Simulation summary

When Lu3TiH8 in Pm-3m is calculated with PBEsol (remark: doubtful), the mixing enthalpy with respect to Fm$\bar{3}$m LuH$_2$ and Fm$\bar{3}$m TiH$_2$ is 16.95 meV per atom.